formula & space group & case & functional & remark & result \\
\hline
Cs4RbCuSb2 & R-3m & - & OFR2 & doubtful: it includes the strain energy of another functional's geometry & enthalpy of formation -0.4 eV atom⁻¹ \\
YMnC2 & P6_3/mmc & - & PET-OMat-S (machine-learned potential) & - & C44 133.9 GPa; ν (Hill average) 0.173; vL (polycrystal) 6.657 km s⁻¹; polycrystalline transverse sound velocity 4.184 km s⁻¹; ΘD (elastic) 604.0 K \\
CuHf2Bi3 & P-4m2 & neutral Va_{Bi} center (5-fold site), 24-atom cell, from the pure elements & DFT-HSE06 & doubtful: it includes the strain energy of another functional's geometry & ΔEf 2.5 eV \\
rocksalt scandium monoselenide & Fm-3m & Al_{Sc} center, 1 in 16 & DFT-r2SCAN & doubtful & substitution energy E_sub 2.7 eV \\
CuHg2GaTe4 & I-42m & Ni_{Cu} center, 1 in 4 & r2SCAN+rVV10 & - & net magnetic moment of the simulation cell (spin only) 1.073 Bohr magnetons; maximum local spin moment 0.810 Bohr magnetons \\
TaNi3 & Pm-3n & Nb_{Ta} center, 1 in 8 & HSEsol & - & density of electronic states g(E) within roughly 0.4 eV on either side of the Fermi level 0.510 states/eV per atom \\
ScCu6Si2 & P4/mmm & Hf_{Sc} center, 1 in 4 & SOGGA & - & density of electronic states g(E) within roughly 0.4 eV on either side of the Fermi level 0.340 states/eV per atom \\
SrPdAuAs2 & P4/nmm & - & r2SCAN+rVV10 & - & mean atomic volume 21 Å3/atom \\
Hf2GaN & R-3m & Zr_{Hf} center, 1 in 14 & DFT-HSE06 & doubtful: it includes the strain energy of another functional's geometry & substitution energy E_sub -0.2 eV \\
(010)-oriented Cd3Zn2Te5 surface & Cm & 6.7 Å film & r2SCAN+rVV10 & - & electron affinity χ 3.5 eV \\
(110)-oriented Ta2W surface & Cmcm & 9.4 Å film & EAM (force field) & - & E_surf 2.6 J/m^2 \\
Sn3Ge13 & Cm & Si_{Sn} center (site 3 of 3), 1 in 6 & DFT-r2SCAN & - & substitution energy E_sub 0.0 eV \\
La2PdAl6 & P-3m1 & - & DFT-r2SCAN & - & density of electronic states g(E) within roughly 0.2 eV on either side of the Fermi level 0.556 states/eV per atom \\
WMoSiGe3 & Amm2 & neutral W_{Mo} center, 36-atom cell, from the pure elements & DFT-HSE06 & doubtful: it includes the strain energy of another functional's geometry & ΔEf 0.7 eV \\
ScCoGa3 & Pm-3m & Si_{Ga} center (14-fold site), 1 in 18 & DFT-PBEsol & - & density of electronic states g(E) within roughly 0.4 eV on either side of the Fermi level 0.464 states/eV per atom \\
chalcopyrite-type zinc silicon phosphide & - & Ge_{Si} center, 1 in 8 & DFT (LDA) & doubtful: it includes the strain energy of another functional's geometry & substitution energy E_sub 0.5 eV \\